1. ZnScSi in P-6m2, no. 187, neutral zinc self-interstitial, relative to the pure elements, supercell of 36 atoms: MACE-MPA-0 (machine-learned potential) (remark: doubtful: it relaxed to a cell whose proportions differ from the given one's by over 8%) formation energy 0.9 eV
2. ReO3-type tungstic oxide, neutral tungsten monovacancy, 32-atom simulation cell, W-rich chemical potentials: GGA-PBEsol (remark: doubtful) formation energy 18.6 eV
3. α-germanium monotelluride in R3m, no. 160, neutral germanium on the tellurium site, 32-atom supercell at +1% equibiaxial strain parallel to (0001), Te-rich growth conditions: GGA-PBEsol formation energy 1.6 eV
4. TiRuO4 in P-421m, neutral Ti vacancy, 24-atom cell, from the pure elements: SevenNet-0 (machine-learned potential) formation energy 8.9 eV